1. double perovskite Ba₂InSbO₆, K_Ba center: r²SCAN with HSE06 band edges (remark: further charges may be stable) ε(0/1-) − Ev 0.57 eV, Ec − ε(0/1-) 2.04 eV
2. BaCu₂O₃ [Cmmm, no. 65]: DFT-r2SCAN ΔEf -1.49 eV atom⁻¹
3. KSrF₃ [Pmmn, no. 59]: DFT-r2SCAN energy above the convex hull 65 meV/atom, atomization energy per atom 4.71 eV atom⁻¹, ρ_calc 3.39 g/cc
4. CuMg₂GaSe₄ [I4̄2m, no. 121], Cu_Mg center: r²SCAN with HSE06 band edges (remark: further charges may be stable) number of unpaired spins in charge state 0 1, number of unpaired spins in charge state -1 0.00
5. Pr₃WO₆(BO₃) [P6₃, no. 173], (112̄0) surface, Pr termination above Pr and 2 O: DFT-r2SCAN surface energy 1.10 J/m²
6. WMoS₄ [Amm2, no. 38], V_S center, 4d site at (0, 0.12, 0.33): r²SCAN+rVV10 with HSE06 band edges ZPL position for hole capture by a center of charge -1 0.92 eV, lattice relaxation energy for hole capture by the -1 charge state 0.07 eV, peak emission energy Eem for hole capture at charge -1 (if radiative) 0.85 eV, 300 K emission peak width (FWHM) for capture of a VBM hole by the -1 charge state 0.14 eV
7. SrTiO₃ (strontium titanate) [R3̄c, no. 167], F_O center, under the most favorable growth conditions for the defect: r²SCAN with HSE06 band edges (remark: By its imaginary polar vibration the perfect crystal would distort at 0 K, and these numbers are for the undistorted form) formation energy at the VBM for charge state +1 -3.24 eV, formation energy at the VBM for charge state 0 0.16 eV
8. WRu₇ [P6̄m2, no. 187], Al in dilute solid solution: DFT-r2SCAN (remark: it replaces Ru) solution enthalpy at the solid solubility limit 1.06 eV, solute relaxation volume 0.7 Å³ per solute atom